In$_{15}$GeN$_{12}$As$_4$ (#42) by HSE03 → electronic DOS in a window of about ±0.4 eV centered on the Fermi energy 0.069 states/eV per atom
RbPS$_3$ (#71), neutral S antisite on the P site (SP), 40-atom host supercell, chemical potentials taken from the elemental phases by r2SCAN → formation energy E$_f$ 2.89 eV